We ran HSE06 on neutral Ca_Au (5-fold site) in tetragonal Ca2Au3InGa4 in P-4m2 (supercell of 30 atoms) and found that its density of electronic states g(E) within roughly 0.4 eV on either side of the Fermi level is 0.332 states/eV per atom.
When Au_Nb in 2H-NbS2 (sublattice concentration 1/8) is calculated with rev-vdW-DF2, the density of electronic states g(E) within roughly 0.4 eV on either side of the Fermi level is 0.504 states/eV per atom.
When Cu substituting for Ni (site 1 of 3) in Ni5AuAgIn5 in Cm (1 in 15) is calculated with TM, the density of electronic states g(E) within roughly 0.4 eV on either side of the Fermi level is 0.504 states/eV per atom.
When Cr4AgZnTe4Se4 in Imm2 is calculated with r²SCAN, the density of electronic states g(E) within roughly 0.4 eV on either side of the Fermi level is 0.254 states/eV per atom, the near-E_F spin polarization is 35.01 %, the maximum spin magnetic moment on a single atom is 3.143 μB and the energy of mixing ΔE_mix (reference states: Cr4AgZnTe8 and Cr4AgZnSe8, both in space group F-43m) is 20.60 meV/atom.
When tetragonal FeCo2Pt in P4/mmm is calculated with PBEsol, the density of electronic states g(E) within roughly 0.4 eV on either side of the Fermi level is 1.071 states/eV per atom, the near-E_F spin polarization is -37.08 % and the maximum spin magnetic moment on a single atom is 2.762 μB.
When Pd8Zn2Se in P4/mmm is calculated with r2SCAN+D3(BJ)-ATM, the density of electronic states g(E) within roughly 0.4 eV on either side of the Fermi level is 0.622 states/eV per atom.
When hexagonal TiCoSi in P-62m is calculated with LDA (remark: doubtful: the average over energy may be far from the value at the Fermi level itself, and can even change the other way), the density of electronic states g(E) within roughly 0.4 eV on either side of the Fermi level is 0.727 states/eV per atom.
When Fe substituting for Nb in NbSi4C5 in P3m1 (1 in 7) is calculated with HSE06, the density of electronic states g(E) within roughly 0.4 eV on either side of the Fermi level is 0.066 states/eV per atom, the net magnetic moment of the simulation cell (spin only) is 0.000 μB and the maximum spin magnetic moment on a single atom is 3.182 μB.
When a neutral In-on-N antisite in Mg6In2N in Fm-3m (72-atom cell) is calculated with HISS, the density of electronic states g(E) within roughly 0.4 eV on either side of the Fermi level is 0.333 states/eV per atom.
We ran HSE06 on Ir_Rh in tetragonal TiRhAl5 in P4/mmm (sublattice concentration 1/4) and found that its density of electronic states g(E) within roughly 0.4 eV on either side of the Fermi level is 0.291 states/eV per atom.
We ran r2SCAN+D3(BJ) on a neutral Si-on-Au antisite in V6AuSi in Pm-3 (32-atom cell) and found that its density of electronic states g(E) within roughly 0.4 eV on either side of the Fermi level is 1.063 states/eV per atom, its near-E_F spin polarization is -0.08 %, its net magnetic moment of the simulation cell (spin only) is 8.174 μB and its maximum spin magnetic moment on a single atom is 0.417 μB.
We ran LDA on a neutral Sc vacancy (site 3 of 3) in Sc8C5 in C2/m (26-atom cell) and found that its density of electronic states g(E) within roughly 0.4 eV on either side of the Fermi level is 0.479 states/eV per atom.
When Au_Ru in L12 NbRu3 in Pm-3m (sublattice concentration 1/24) is calculated with r²SCAN, the density of electronic states g(E) within roughly 0.4 eV on either side of the Fermi level is 0.986 states/eV per atom.
We ran HSE03 on Nb3Te in Pm-3n and found that its density of electronic states g(E) within roughly 0.4 eV on either side of the Fermi level is 0.445 states/eV per atom.
When NbMn4In in F-43m is calculated with WC, the density of electronic states g(E) within roughly 0.4 eV on either side of the Fermi level is 1.399 states/eV per atom, the near-E_F spin polarization is -4.55 % and the maximum spin magnetic moment on a single atom is 2.162 μB.
We ran SCAN on tetragonal SrMg2Sn2 in P4/nmm and found that its density of electronic states g(E) within roughly 0.4 eV on either side of the Fermi level is 0.218 states/eV per atom.
We ran optB88-vdW on Nb5Se4 in I4/m (remark: doubtful: the average over energy may be far from the value at the Fermi level itself, and can even change the other way) and found that its density of electronic states g(E) within roughly 0.4 eV on either side of the Fermi level is 0.575 states/eV per atom.
We ran r2SCAN+rVV10 on Cd substituting for Zn (12-fold site) in Sc2Cu2Zn3 in C2/m (1 in 12) and found that its density of electronic states g(E) within roughly 0.4 eV on either side of the Fermi level is 0.559 states/eV per atom.
We ran LDA on a neutral Te vacancy (8-fold site) in Ni6AlTe2 in Cm (36-atom cell) and found that its density of electronic states g(E) within roughly 0.4 eV on either side of the Fermi level is 0.926 states/eV per atom.
When neutral Ti_Al (site 1 of 3) in monoclinic Ti4TaAl5 in P2/m (supercell of 30 atoms) is calculated with r2SCAN+SOC, the density of electronic states g(E) within roughly 0.4 eV on either side of the Fermi level is 0.776 states/eV per atom.
When Sc substituting for Ta in TaCr2 in Fd-3m (1 in 8) is calculated with MS-B86bl, the density of electronic states g(E) within roughly 0.4 eV on either side of the Fermi level is 0.822 states/eV per atom.
We ran r²SCAN on a neutral O interstitial in Ti8GaC4 in I4/m (26-atom cell) and found that its density of electronic states g(E) within roughly 0.4 eV on either side of the Fermi level is 0.498 states/eV per atom.
We ran MS-B86bl on Hf substituting for Zr (next to 3 Mg, 3 Sc and 6 Zr) in Mg3ScZr2 in C2/m (1 in 12) and found that its density of electronic states g(E) within roughly 0.4 eV on either side of the Fermi level is 0.895 states/eV per atom.
We ran HISS on neutral V_Al (next to 4 Ag, 6 Al and 2 Cu) in monoclinic Ag3Cu2Al5 in Cm (supercell of 30 atoms) and found that its density of electronic states g(E) within roughly 0.4 eV on either side of the Fermi level is 0.189 states/eV per atom.